Calculated properties

| Crystal | Space group | System | Functional | Remark | Result |
|---|---|---|---|---|---|
| amorphous Ta₂O₅ with a surface OH density of 4.7 nm⁻² | - | O atom (bonded to Mo, and to Ta of the surface) of intact adsorbed MoO2Cl2, coverage 0.79 per nm² | r²SCAN on r²SCAN+rVV10 geometries | one small patch, and a learned potential made the glass; the surface is metastable, as it has a lower form | Bader charge on O in the ground state -0.95 e; final-state Bader charge of O, including the core-hole charge -0.65 e; adsorbate's uptake of Bader electrons in response to core ionisation (overstates the charge transfer) 0.31 |
| pristine Si₀.₅Ge₀.₅(100) with buckled dimers in a p(2×2) arrangement | - | O atom (in O3Ru; bonded to Ru, and to Si and Ge of the surface; one of 2 alike) of reacted RuO4 (split into ORu (on Ge and Si), 2 × O (on Ge and Si) and O (on Si)), coverage 0.82 per nm² | r²SCAN+rVV10 | one random arrangement of the alloy; other products may be lower | bond length d(O-Ru) 2.26 Å; O(adsorbate)-Si(surface) bond distance 1.72 Å; O(adsorbate)-Ge(surface) bond distance 1.85 Å; height relative to the topmost heavy atom of the surface before adsorption -2.1 Å |
| H-terminated 4H-SiC(0001) (one H per top Si) with 12.2 H per nm² replaced by Cl | - | removal of one surface atom as SiCl4(g), 0.98 nm² cell | RPBE//r²SCAN+rVV10 | not checked against measurements; a rebuilt layer, which a real surface needn't reach; an upper bound; on the hexagonally stacked one of this polytype's two terraces | ΔE_removal at the most favorable site found, with any ligands drawn from the surface 2.90 eV |
| gas-phase abstraction Co(Me-amd)2 + H → Co(CH3NC(CH2)NCH3)(Me-amd) + H2 | - | Me-amd: N,N'-dimethylacetamidinate | r²SCAN-D4//ωB97X-D3(BJ) | the same calculation in ωB97M-V missed its lab check on transition metals' reaction enthalpies; a ground state's spin is unsure | ΔH_rxn at 298 K -42.1 kJ/mol |
| bare InP(110) surface | - | etch step CF4(g) → CF3 (on 1 P) + F (on 1 In) (CF4 breaking its C-F bond), 1.47 nm² cell | rev-vdW-DF2//r²SCAN+rVV10 | not checked against measurements | E_a from the adsorbed state 2.16 eV; ΔE_TS (relative to the separated reactants) 1.99 eV; reverse barrier 2.49 eV; largest cumulative energy rise between any state and a later one on the reaction pathway 2.16 eV |
| Al(C₂H₅)Cl₂* → Al(C₂H₅)Cl* + Cl* on Al/Ru-terminated RuAl(110) | - | - | rev-vdW-DF2 | this method missed its lab check; the saddle is mainly another motion than the bond's breaking | activation barrier relative to the adsorbed reactant 0.25 eV; apparent activation barrier, referenced to the gas-phase reactant -2.12 eV |
| monoclinic HfO₂ | - | Mg interstitial defect, charge +2, no free-carrier scattering, 1e20 defects/cm³, averaged over directions | PBEsol (partly with r²SCAN force constants) + T-matrix and Boltzmann transport | the same calculation in r2SCAN missed its lab check on dopants that give free carriers; the defect's scattering is probably a little low; the host's anharmonic force constants fit less well than usual | κ_lat at room temperature with defect-induced IFC changes alone (defect mass set to zero) 10.8 W/m-K |
| single Ru adatom on 0.25 ML Cl/Ru(0001) | - | - | r²SCAN+rVV10 | not checked against measurements; the search for paths was incomplete; a lower route may have been missed; the adatom is metastable, as it's lower once it enters or rearranges the surface; it may sink or react before it hops; the slab's magnetism may be an artefact; the added element's arrangement is assumed | lowest hopping diffusion barrier 0.510 eV |
| Ge dangling bond (backed by two Si and one Ge) with added NH2 near the interface of SiO2 on relaxed Si0.5Ge0.5(001) | - | 0.9 Å into the Si0.5Ge0.5 from interface 1 | DFT-HSE06 | one site in one model; the passivant also bonds to other atoms; its rebonding leaves an atom further out short of a bond | net spin moment, q = +1 1 μB; maximum Hirshfeld spin moment on a single atom (Ge), charge state +1 0.53 μB |
| gaseous CHFI | - | name: fluoroiodomethyl radical | binary-encounter-Bethe (BEB) theory on G0W0 levels//ωB97X-D3(BJ) | not checked against measurements | E(σ_max) for electron-impact ionization 70 eV |
| vitreous ZrSiO₄ | - | reaction Si-O + NH3 → Si-NH2 + H-O of one molecule with one Si-O bond, at one 1.68 Å bond picked for a low product, with the attacked Si bonded to 4 O, and the leaving O to 1 Si and 2 Zr at angles of 101° and 129° to the bond, before the molecule comes | r²SCAN+rVV10 | a learned potential made the glass | atoms-in-molecules (AIM) charge on the Si undergoing attack 3.23 e; atoms-in-molecules (AIM) net charge of the leaving oxygen -1.49 e |
| amorphous In-Zn oxide (In:Zn = 1:2) | - | O atom (bonded to 1 In and 3 Zn; 3.32 Å from the defect) at interstitial H (charge +1; as a hydroxyl; nearest metals Zn at 2.3 Å, In at 2.5 Å, In at 2.6 Å, In at 2.8 Å and In at 2.9 Å) | LAK on r²SCAN geometries | such values missed their lab check; a learned potential made the glass | ¹⁷O quadrupole coupling C_Q (eQV_zz/h) -2.01 MHz |
| wurtzite GaN | - | complex formed by an Al atom occupying a Ga lattice site and a Ga vacancy defect, charge -2, C1 symmetry, local vibrational mode: the 5th highest of 5 found about its light atoms, in a phonon gap | DFT-r2SCAN | its lab check passed, but had no case like this | harmonic wavenumber 391 cm⁻¹ |
| ZnInGaO₄ | R3m | vanadium atom occupying an In lattice site, ordered model, charge +1, 1 unpaired electron, no free-carrier scattering, 1e20 defects/cm³, averaged over directions | r²SCAN + T-matrix and Boltzmann transport | this method missed its lab check on dopants that give free carriers; the defect's scattering is probably a little low; leaves out scattering by the defect's spin or reorientation; the change in the bonds probably reaches beyond the atoms calculated; the real, disordered material conducts heat much less well; probably a little high, from the phonon mesh | relative reduction in κ_ph (300 K) 16 %; defect-induced thermal resistivity at room temperature 8.0 m K/kW |
| metal-ferroelectric-metal stack of (001)-oriented P4mm PbZr₀.₅Ti₀.₅O₃ and Cu(001) electrodes at zero bias | - | 16 cation planes thick, ending in (Zr,Ti)O2 below and PbO above, ordered alloy, fcc Cu strained to fit the film, single domain | r²SCAN+rVV10 | not checked against measurements; an interface reacted; such voltages were far off in lab checks, mostly with the wrong sign | V_bi at D = 0 (top electron barrier minus bottom) 0.06 V |
| non-crystalline In-Zn oxide of metal composition In:Zn = 1:5 | - | O atom (bonded to 1 In and 4 Zn; to 4 Zn without the defect; 3.75 Å from the defect) at an O vacancy holding two H (charge +2; as one H on metal and a hydroxyl; the missing O was bonded to 2 In and 2 Zn; nearest metals Zn at 1.8 Å, In at 2.4 Å, In at 2.4 Å, Zn at 2.8 Å and Zn at 3.6 Å) | LAK on r²SCAN geometries | such values missed their lab check; a learned potential made the glass | ¹⁷O quadrupole coupling C_Q (eQV_zz/h) 2.59 MHz |